Simulation summary

Q: What does ωB97M-V/SMD//B3LYP-D4 give for the third intermediate in the aqueous cleavage of the Si-N bond of SiF3-NHSiH3 (a cluster model of silicon nitride) by acid hydrolysis with H3O⁺ (2 further explicit waters, etchant at 1 mol/L, associative path; at this point: adduct)?
A: The Si-N Wiberg bond order (bond to the leaving group) is 0.49, the intrinsic atomic orbital charge on the central Si is 1.96 e and the intrinsic atomic orbital charge on the leaving N is -0.93 e.

Task: estimate the PBEsol result for the band of the antisymmetric Ge-H stretch of GeH3 bonded to Si (mixed with the antisymmetric Ge-H stretch of GeH3 bonded to Ge; 2 modes per cell) at the reacting site after the step Ge2H6(g) → GeH3* + GeH3* (at the two atoms of one dimer (bare Si and bare Ge)) on otherwise H-covered Si(001)-2×1 (2.4 nm² cell) (remark: not checked against measurements; the product may have lower forms; rough, from few k-points).
Answer: infrared intensity (per cell, summed over both in-plane directions) 290 km/mol

Q: What does r2SCAN give for a substitutional Pt atom in diamond (carbon) (N↑ − N↓ equivalent to 2 μB at q = 0 and 3 μB at q = -1, higher-lying local minimum at q = 0) (remark: such energies were too low in their lab check)?
A: The vertical emission energy if radiative (electron capture at charge 0) is 0.97 eV, the vertical photoionization energy (electron release from charge -1) is 1.33 eV, the vertical emission energy if radiative (hole capture at charge -1) is 3.03 eV and the vertical photoionization energy (hole release from charge 0) is 3.39 eV.

Q: What does rev-vdW-DF2 give for H loss from SiH₃Cl* to form SiH₂Cl* and H* on the Si-terminated (112) facet of tetragonal-phase WSi₂ already carrying 14.5 Si adatoms per nm² (slab area 1.24 × 10⁻¹⁴ cm² per cell) (remark: this method missed its lab check on clean surfaces' barriers; the surface itself rearranges; the layer rearranges into a lower form than its reference; an adsorbed state may be short-lived; the search may have missed a lower arrangement of the layer)?
A: The activation barrier from the adsorbed reactant is 0.32 eV.

Q: What does r2SCAN give for a Zn atom (neighbours O at 1.93, 1.94, 1.96 and 2.08 Å; nearest metal Zn at 2.67 Å; 3.89 Å from the defect) at interstitial H (charge +1; as a hydroxyl; nearest metals Zn at 2.4 Å, Zn at 2.5 Å, Zn at 2.5 Å, Zn at 2.6 Å and Zn at 2.6 Å) in amorphous In-Zn-O with In:Zn = 1:5 (remark: such values missed their lab check; a learned potential made the glass; includes a lasting rearrangement of the glass)?
A: The quadrupole coupling C_Q of ⁶⁷Zn is 15.3 MHz and the field-gradient asymmetry η is 0.31.

Task: estimate the ωB97X-D3(BJ) result for gaseous Hf(vinyl)(NMe2)3⁺ (doublet, cation of: tris(dimethylamido)(vinyl)hafnium).
Answer: zero-point energy 7.806 eV

Q: What does PBEsol on HSE06 geometries give for a defect pair of the P vacancy and a Mg atom occupying a Ga lattice site in zinc blende gallium phosphide (space group F4̄3m, #216) (charge -3, spin 1/2, about Cs symmetry, nucleus: P with 3 Ga at 2.33 to 2.34 Å and 1 Mg at 2.59 Å, 4.28 Å from the atom with the most spin, mean of 2 alike) (remark: the isotropic part lacks core polarization; in a test radical the isotropic part was over 25% off the all-electron value)?
A: The isotropic ³¹P hyperfine coupling a is 29.1 MHz and the axial ³¹P hyperfine coupling b (A∥ = a + 2b) is 3.63 MHz.

Q: What does r2SCAN give for diffusion of interstitial Cr in Nb₂N (diniobium nitride) (space group P3̄1m, #162)?
A: The Bader charge of Cr (at the transition state) is -0.09 e, the magnetic moment of Cr (at the transition state) is 0 μB, the relaxation volume (at the transition state) is 12.8 Å³, the shortest Cr-Nb distance (at the transition state) is 2.05 Å and the shortest Cr-N distance (at the transition state) is 2.15 Å.

Q: What does rev-vdW-DF2 give for SiH₂CH₃ adsorbed on the Si-terminated (101̄2) face of NbSi₂ after preadsorption of 7.8 CH₃O species per nm² (slab area 1.53 × 10⁻¹⁴ cm² per cell) (remark: the surface itself rearranges; an adsorbed state may be short-lived)?
A: The shortest bond from adsorbate Si to surface Nb is 2.64 Å, the shortest bond from adsorbate Si to surface Si is 2.75 Å, the shortest bond from adsorbate H to surface Nb is 1.85 Å, the longest C-H bond length within the adsorbate is 1.10 Å, the C-Si bond length within the adsorbate is 1.92 Å and the longest Si-H bond length within the adsorbate is 1.69 Å.

Q: What does r2SCAN+rVV10 give for a single Ta adatom on Rh(111) (remark: this method missed its lab check on metal adatoms; the slab's magnetism may be an artefact)?
A: The adsorption energy from the free atom (negative if bound) is -8.084 eV.

Task: estimate the r2SCAN on HSE06 geometries result for Al on Hf's site next to W on Hf's site in HfZrO4 (space group Pc) (polar orthorhombic phase, Hf and Zr in alternate (001) planes, charge 0, spin 1/2, about C1 symmetry, nucleus: Zr with 7 O at 2.01 to 2.35 Å, 3.46 Å from the atom with the most spin) (remark: hardly checked against measurements for such a metal; the isotropic part is numerically unsure by about 3 MHz; the isotropic part lacks core polarization; in a test radical the isotropic part was over 25% off the all-electron value).
Answer: isotropic ⁹¹Zr hyperfine coupling a -10.2 MHz

Q: What does ωB97M-V//ωB97X-D3(BJ) give for the gas-phase NbH₂F₃···BH₃ adduct formed prior to ligand exchange to NbH₃F₂ and BH₂F (singlet spin state) (remark: not checked against measurements)?
A: The enthalpy at 298 K relative to the separated reactants is -173.0 kJ/mol.

Q: What does r2SCAN+rVV10//rev-vdW-DF2 give for *CH₃CH₂CH₃ → *CH₃CH₂CH₂ + *H over Pt(111) (remark: not checked against measurements)?
A: The reaction energy (each species adsorbed separately) is -0.28 eV.

Q: What does PBEsol give for the band of the O-H stretch of weakly hydrogen-bonded OH bonded to Si (one mode per cell) at the reacting site before the step O-SiH3* + H2O → O-SiH2(OH)* + H2 (earlier: SiH3(NiPr2) binds at O-H and loses NiPr2 as HNiPr2) on α-cristobalite SiO2(101) with 4.9 single silanols per nm² (1.6 nm² cell)?
A: The mean length of the stretching bonds is 0.979 Å.

Q: What does HSE06-D3(BJ) on r2SCAN+rVV10 geometries give for ZrSSe on SnS₂ with the S plane at the interface (S-Zr-Se upward), sliding from AbC AbC to AbC BcA stacking (stacking order: bottom → top, anions: uppercase, in-plane lattices: strained to match) (remark: not checked against measurements)?
A: The change in the electrostatic potential step (vacuum above minus below) is 5.6 mV and the switchable 2D polarization (half the magnitude of the change in the vertical dipole per area) is 0.025 pC/m.

Task: estimate the r2SCAN+rVV10 result for a regular Si-O bond near the interface of an orthorhombic Hf₀.₅Zr₀.₅O₂(100) film on amorphous SiO₂ (0.6 Å into the amorphous SiO2 from interface 1, total charge 0, reaction: among the atoms of Si-O + NH3, a step that breaks Hf-O, Hf-O and N-H and forms Hf-O and O-H) (remark: one path at one site in one model; a more direct path may be much lower; not checked against measurements).
Answer: forward barrier 2.72 eV and reverse barrier 0.24 eV